gupeiite (Fe3Si), Na substitutional on Fe (next to 4 Fe and 4 Si), substituted fraction x = 1/24 by GGA-PBEsol => D(E) averaged from about 0.4 eV below to about 0.4 eV above EF 0.924 states/eV per atom, DOS spin polarization near EF 17.49 %, net μ_spin per cell 34.67 Bohr magnetons, maximum local spin moment 2.481 Bohr magnetons
orthorhombic Zr2VMo2Ir [Cmcm] by r2SCAN meta-GGA => D(E) averaged from about 0.4 eV below to about 0.4 eV above EF 0.772 states/eV per atom, mixing energy relative to Zr2V3Ir and Zr2Mo3Ir in the P63/mmc structure -20.75 meV/atom
monoclinic Hf3C2N [C2/m] by GGA-PBEsol => D(E) averaged from about 0.4 eV below to about 0.4 eV above EF 0.170 states/eV per atom
rock-salt ScS, Mg substitutional on Sc, substituted fraction x = 1/16 by vdW-DF3-opt2 => D(E) averaged from about 0.4 eV below to about 0.4 eV above EF 0.502 states/eV per atom